Within r2SCAN with HSE06 band edges, Cl substituting for O in ordered Mg$_{0.125}$Zn$_{0.875}$O (P3m1) (Wyckoff position 1b at (1/3, 2/3, 0.88), growth conditions that minimize the defect formation energy) (remark: further charges may be stable) is found to have a defect formation energy at the valence band maximum (q = 0) of 0.88 eV. La on Ba's site in cubic BaSnO3 (Pm-3m) (in the growth that favours it most) was studied in r2SCAN with HSE06 band edges (remark: further charges may be stable; Its formation energy is below zero at every Fermi level, so either the crystal takes up this defect in bulk, or a competing phase that would limit it isn't listed), where its defect formation energy at the valence band maximum (q = +1) equals -2.63 eV and its defect formation energy at the valence band maximum (q = 0) equals -0.12 eV. Ga substituting for Ge in AgAlGe$_2$O$_6$ (C2/c) (in equilibrium with the host's decomposition products) was studied in r2SCAN with HSE06 band edges (remark: further charges may be stable), where its defect formation energy at the valence band maximum (q = 0) equals 0.83 eV. Sm substituting for Bi in orthorhombic Bi$_2$SiO$_5$ (Cmc2$_1$) (under the most favorable growth conditions for the defect) was studied in r2SCAN with HSE06 band edges (remark: further charges may be stable), where its defect formation energy at the valence band maximum (q = 0) equals 0.35 eV. Co on Zn's site in Ba3ZnNb2O9 (P-3m1) (in the growth that favours it most) was studied in r2SCAN with HSE06 band edges (remark: further charges may be stable), where its defect formation energy at the valence band maximum (q = 0) equals 0.00 eV. Within r2SCAN with HSE06 band edges, Mo substituting for vanadium in Ca$_2$V$_2$O$_7$ (C2/m) (under the most favorable growth conditions for the defect) is found to have a defect formation energy at the valence band maximum (q = +1) of -2.87 eV, a defect formation energy at the valence band maximum (q = 0) of 0.90 eV and a defect formation energy at the valence band maximum (q = -1) of 5.06 eV. F substituting for O in La$_2$AgP$_2$O (C2/m) (under the most favorable growth conditions for the defect) was studied in r2SCAN with HSE06 band edges (remark: further charges may be stable), where its defect formation energy at the valence band maximum (q = +1) equals 0.23 eV. Mn substituting for Ca in ordered Sr$_{0.5}$Ca$_{0.5}$Se (P4/nmm) (under the most favorable growth conditions for the defect) was studied in r2SCAN+rVV10 with HSE06 band edges, where its defect formation energy at the valence band maximum (q = +2) equals 0.47 eV, its defect formation energy at the valence band maximum (q = +1) equals 0.34 eV and its defect formation energy at the valence band maximum (q = 0) equals 0.65 eV.